Computed values

| compound | space group | case | theory | remark | result | experimental value |
|---|---|---|---|---|---|---|
| orthorhombic Ag3Co3W2 | #38 | - | r2SCAN | - | lattice constant a 4.316 Å; lattice constant b 5.346 Å; lattice constant c 10.02 Å; density 12.47 g/cm³; mean distance to the nearest neighbour 2.467 Å; shortest distance from Ag to its first shell of neighbours 2.615 Å | - |
| hexagonal Al3NiPt2Hf3 | #189 | +0.8% uniaxial strain along [0001] | HSEsol | - | theoretical band gap 0.00 eV | - |
| tetragonal GaAlPt10As2 | #139 | - | SevenNet-l3i5 (machine-learned potential) | - | bulk modulus 198 GPa | - |
| tetragonal Ni2PuSi2 | #139 | - | r2SCAN | - | formation energy -0.75 eV/atom | - |
| rhombohedral Tl2SrBaI6 | #146 | +1.5% uniaxial strain along [0001] | r2SCAN | - | mean electron effective mass 1.05 m_e | - |
| tetragonal Ni2Pd2Co3Mn | #115 | - | r2SCAN | - | lowest optical phonon at the zone centre (negative if imaginary) 119.8 cm⁻¹ | - |
| cubic NiLiNa2H6 | #225 | - | PBEsol | - | density 2.234 g/cm³; mean distance to the nearest neighbour 1.794 Å; lattice constant a 7.046 Å; mean distance from the Ni site to its 6 nearest neighbours 1.570 Å | - |
| RbVSiO4 | Pna21 | - | PBE+U | - | lattice constant a 9.060 Å; lattice constant b 9.667 Å; lattice constant c 5.555 Å | - |
| monoclinic C2H6Zn | #14 | - | DD-RSH-CAM | - | theoretical smallest direct gap 7.405 eV | - |
| Ta2Mn4GeSi | P4/mmm | on the lattice of V2Mn4GeSi | PBEsol | - | bulk modulus 385 GPa | - |
| monoclinic Zn4Ni2ScY5 | #12 | +2% biaxial strain in the (001) plane | PBEsol | - | volume 20.5 Å³/atom | - |
| tetragonal IrLaC2 | #76 | - | PET-OMat-S (machine-learned potential) | - | shear modulus (Hill average) 48.22 GPa; Young's modulus (Hill average) 130.9 GPa; elastic constant C11 221.2 GPa; elastic constant C12 100.9 GPa; elastic constant C13 111.9 GPa; elastic constant C33 308.2 GPa | - |
| monoclinic Ga2In2Au7 | #12 | -0.5% biaxial strain in the (001) plane | HSE06 | - | theoretical band gap 0.00 eV | - |
| orthorhombic CoAsS | #31 | - | HSE06 | - | theoretical band gap 0.79 eV | CoAsS (cobaltite, Pca21): band gap = 0.5 eV |
| orthorhombic In2Sc3YN6 | #38 | - | PBEsol | doubtful: two programs disagree under PBEsol | hole mass (harmonic mean over directions) 0.753 m_e | - |
| Sr3Ca3Pb10 | C2 | - | PET-OMat-S (machine-learned potential) | - | bulk modulus 28 GPa | - |
| orthorhombic TaY3O7 | #63 | -3% biaxial strain in the (010) plane | r2SCAN | doubtful | mean electron effective mass 1.27 m_e | - |
| MnCoC2 | Pm | - | PET-OMat-S (machine-learned potential) | - | formation energy 0.44 eV/atom | - |
| rhombohedral Li5NaO6 | #155 | - | SevenNet-0 (machine-learned potential) | - | volume 9.6 Å³/atom | - |
| Pb6S2SeTe3 | C2/m | +1.5% biaxial strain in the (001) plane | HSE06 | - | theoretical smallest direct gap 1.079 eV; median energy of the optical transitions 2.773 eV | - |
| tetragonal NbHfSr2O6 | #123 | - | r2SCAN | - | lattice constant a 4.068 Å; lattice constant c 8.166 Å; density 6.667 g/cm³; mean distance to the nearest neighbour 2.199 Å | - |
| orthorhombic C5H10CdN4O4S2 | #19 | at 4 GPa | HSE06+D3(BJ) | doubtful | hole mass (harmonic mean over directions) 3.713 m_e | - |
| tetragonal Mg4Au3 | #139 | +2.4% biaxial strain in the (110) plane | PBEsol | - | volume 18.8 Å³/atom | - |
| monoclinic TlNiSe | #12 | - | r2SCAN | - | volume 22.5 Å³/atom | - |